crystal, space group, system, functional, result, expt.
CsBi2F7, "Pmmn, no. 59", -, r²SCAN, self-trapping energy EST of a hole 0.71 eV; energy of the self-trapped hole level above the valence band maximum 2.10 eV; self-trapped hole (STH) migration energy 0.24 eV, -
Ti2Ag2N, "P-3m1, no. 164", -, PBEsol, computed VBM–CBM gap 0.00 eV, -
Nd3Cu4Ge4, "Immm, no. 71", -, r²SCAN, enthalpy of formation -0.66 eV atom⁻¹, -
Yb4Sb2O, "I4/mmm, no. 139", (110) face, r2SCAN+rVV10, vacuum work function 2.36 eV, -
CdI2-type HfS2, -, -, r2SCAN+rVV10, D_calc 6.00 g/cm^3; E_hull (compound itself excluded from the hull) -87 meV per atom; E_coh 6.09 eV atom⁻¹, density 6 g/cm³ (hexagonal)
BaIr2, "P6/mmm, no. 191", -, PBE, enthalpy of formation -0.08 eV atom⁻¹, -
La2Rh2InSnGe2, "Immm, no. 71", -, r²SCAN, D_calc 7.93 g/cm^3; E_hull (compound itself excluded from the hull) 48 meV per atom; E_coh 4.85 eV atom⁻¹; DOS(EF) 0.49 per eV per atom, -
TiSiAs, "P4/nmm, no. 129", -, r²SCAN, D_calc 5.32 g/cm^3; E_hull (compound itself excluded from the hull) 50 meV per atom; E_coh 4.73 eV atom⁻¹; DOS(EF) 0.35 per eV per atom, -